First-principles data

Formula & Symmetry & Theory & Remark & Result \\
\hline
orthorhombic Bi1 Cd1 P1 Sr2 & Cmc2$_1$, orthorhombic & AM05 & doubtful: the gap is so narrow that the bands may be inverted & hole mass (harmonic mean over directions) 0.085 m_e \\
Y3CuSe6 & P-1 & PBEsol+DMFT & - & largest lasting moment of a d shell in the paramagnet 0.021 μB; largest instantaneous moment of a d shell 0.501 μB; mass enhancement of the quasiparticles 1.004 \\